First-principles data

(N2O)(CF4)2(PF5)5 (R3m)
functional: r2SCAN
electronic permittivity by r2SCAN: 1.78

chalcopyrite copper gallium telluride
functional: r2SCAN
electronic permittivity by r2SCAN: 11.53
measured: electronic permittivity 8 (chalcopyrite, from refractive index squared)

Ba₂₃HgSb₈(BO₃)₈ (P3m1)
functional: r2SCAN
electronic permittivity by r2SCAN: 5.25

ordered Mg₀.₄Cd₀.₂Zn₀.₄Te (I4̄m2)
functional: r2SCAN
electronic permittivity by r2SCAN: 6.47